DFT (r2SCAN) run on Al2SbAs in P4/mmm, +2.4% uniaxial strain along [110], other dimensions held (remark: without LO-TO splitting) finished: highest optical phonon frequency at Γ = 276 cm⁻¹
DFT-PBEsol run on NiPt2Au9 in C2/m (remark: without LO-TO splitting) finished: highest optical phonon frequency at Γ = 185 cm⁻¹
HISS run on trigonal IrTlTe2 in #164, constrained to the KIrTe2 lattice (remark: without LO-TO splitting) finished: highest optical phonon frequency at Γ = 189 cm⁻¹
PET-OMat-S (machine-learned potential) run on Zr2Te in P63/mmc (remark: without LO-TO splitting) finished: highest optical phonon frequency at Γ = 240 cm⁻¹
HSE12s run on tetragonal NiIr2Ta in #123 (remark: without LO-TO splitting) finished: highest optical phonon frequency at Γ = 237 cm⁻¹
SevenNet-0 (machine-learned potential) run on tetragonal InAu2 in #140 (remark: without LO-TO splitting) finished: highest optical phonon frequency at Γ = 152 cm⁻¹
EAM (force field) run on monoclinic Ag3Pt in #12 (remark: without LO-TO splitting) finished: highest optical phonon frequency at Γ = 195 cm⁻¹
PET-OMAD-S (machine-learned potential) run on BaPdCdGa in R3m (remark: without LO-TO splitting) finished: highest optical phonon frequency at Γ = 175 cm⁻¹
MACE-MPA-0 (machine-learned potential) run on tetragonal Ru3Zr5 in #123, constrained to the Ti5Ru3 lattice (remark: without LO-TO splitting) finished: highest optical phonon frequency at Γ = 300 cm⁻¹
DFT-PBEsol run on LaAuSe2 in Pnnm, -4.5% biaxial strain in the (010) plane, other dimensions held (remark: without LO-TO splitting) finished: highest optical phonon frequency at Γ = 226 cm⁻¹
DFT-PBEsol run on Cu2CdSnS2Te2 in Fmm2, at 0.5 GPa (remark: without LO-TO splitting) finished: highest optical phonon frequency at Γ = 290 cm⁻¹
DFT-PBEsol run on triclinic Zn6S2TeSe3 in #1, +1.5% [001] uniaxial strain, lateral dimensions fixed (remark: without LO-TO splitting) finished: highest optical phonon frequency at Γ = 304 cm⁻¹